DFT results

Compound  Case  Functional  Remark  Barrier to diffuse 10 Å from its lowest-energy site [eV]
interstitial La in amorphous Ga₂O₃  charge state q = +3, arithmetic mean over cells  r2SCAN+rVV10 on r2SCAN geometries  not checked against measurements; a learned potential made the glass  4.57
an extra Ba atom in fluorosilicate glass (SiOF) with 7% F  charge +2, mean over cells  r2SCAN+rVV10 on r2SCAN geometries  not checked against measurements; the glass is a bond-switching model  1.25
interstitial Cu atom in hydrogenated amorphous silicon containing 10 at.% hydrogen  charge state q = 0, arithmetic mean over cells  DFT-r2SCAN  not checked against measurements; a learned potential made the glass; charge or spin leaves the guest in some cells; a saddle is unconfirmed  1.28
an extra Mg atom in organosilicate glass (SiCOH) with one methyl group to three Si  charge +2, mean over cells  PBEsol on r2SCAN geometries  not checked against measurements; the glass is a bond-switching model  1.65
interstitial Ru in amorphous HfO₂  charge state q = 0, arithmetic mean over cells  PBEsol on r2SCAN geometries  not checked against measurements; a learned potential made the glass; a lower path may be missing  3.02
an extra Y atom in organosilicate glass (SiCOH) with two methyl groups to three Si  charge +1, mean over cells  r2SCAN+rVV10 on r2SCAN geometries  not checked against measurements; the glass is a bond-switching model; charge or spin leaves the guest in some cells; a lower path may be missing; an electronic state is unsure; a saddle is unconfirmed  4.44
an extra Na atom in hydrogenated amorphous silicon carbide (SiC:H) with 42% H  charge +1, mean over cells  PBEsol on r2SCAN geometries  not checked against measurements; the glass is a bond-switching model  0.70
an extra La atom in amorphous AlN  charge +1, mean over cells  DD-PBE0 on r2SCAN geometries  not checked against measurements; a learned potential made the glass; a lower path may be missing  4.84
interstitial Ru in amorphous Si₃N₄  charge state q = +1, arithmetic mean over cells  DD-PBE0 on r2SCAN geometries  not checked against measurements; a learned potential made the glass; the guest binds to a flaw of the glass in some cells; a lower path may be missing  3.63
an extra Na atom in hydrogenated amorphous silicon carbonitride (SiCN:H) with 39% H  charge 0, mean over cells  DD-PBE0 on r2SCAN geometries  not checked against measurements; the glass is a bond-switching model; charge or spin leaves the guest in some cells  0.91
interstitial La in amorphous Si₂N₂O  charge state q = +1, arithmetic mean over cells  HSE06 on r2SCAN geometries  not checked against measurements; a learned potential made the glass; the guest binds to a flaw of the glass in some cells; a lower path may be missing  6.36
interstitial Ca atom in organosilicate glass (SiCOH) with CH3:Si = 1:1  charge state q = +2, arithmetic mean over cells  PBEsol on r2SCAN geometries  not checked against measurements; the glass is a bond-switching model; a saddle is unconfirmed  1.75
single Ru interstitial in borosilicate glass containing four B per 15 Si atoms  charge state q = +1, arithmetic mean over cells  DD-PBE0 on r2SCAN geometries  not checked against measurements; the glass is a bond-switching model  0.36
interstitial Co in amorphous TiO₂  charge state q = +3, arithmetic mean over cells  HSE06 on r2SCAN geometries  not checked against measurements; a learned potential made the glass  2.27
interstitial Cd in amorphous Al₂O₃  charge state q = +2, arithmetic mean over cells  HSE06 on r2SCAN geometries  not checked against measurements; a learned potential made the glass; a lower path may be missing  3.35
interstitial Ir in amorphous Si₃N₄  charge state q = 0, arithmetic mean over cells  PBEsol on r2SCAN geometries  not checked against measurements; a learned potential made the glass; the guest binds to a flaw of the glass in some cells  3.53